crystal & symmetry & system & measured & theory & result \\
\hline
alpha-GeTe & - & at 0.5 GPa & - & HSE06 & computed direct band gap 0.983 eV \\
Pd3PtAg2S6 & P-3m1 & - & - & HSE06 & computed direct band gap 1.475 eV \\
ordered PbS$_{0.5}$Se$_{0.25}$Te$_{0.25}$ & I$\bar{4}$m2 & - & - & HISS & computed direct band gap 0.592 eV; hole eff. mass (directional harmonic avg.) 0.113 m0 \\
Ra2AsI & R-3m & -2% uniaxial strain along [11-20] & - & HLE17 & computed direct band gap 1.928 eV \\
TiO$_2$-II & - & +2.4% uniaxial strain along [010] & unstrained TiO2 (anatase, I41/amd): smallest direct gap 3.5 eV & HISS & computed direct band gap 4.950 eV \\
2H-CuAlO$_2$ & P6$_3$/mmc & -1% biaxial strain in the (11-20) plane & - & HSE06 & computed direct band gap 3.942 eV \\
CsLiS & P$\bar{6}$m2 & - & - & HSE06 & computed direct band gap 3.292 eV \\
Tl$_2$SnPbBr$_6$ & R3 & - & - & LDA & computed direct band gap 1.969 eV \\
Li$_3$Tl$_2$Br$_5$ & C2/m & +1% biaxial strain in the (001) plane, other dimensions held & - & DD-r2SCANH+SOC & computed direct band gap 5.079 eV \\
RbK2LaCl6 & R3 & +1.5% uniaxial strain along [0001] & - & r²SCAN & computed direct band gap 5.299 eV \\
Na$_2$HOCl & P2$_1$/m & - & - & r²SCAN & computed direct band gap 4.691 eV \\
AgAuZnGeTe$_4$ & I$\bar{4}$ & - & - & HSE06 & computed direct band gap 0.451 eV; hole eff. mass (directional harmonic avg.) 0.109 m0 \\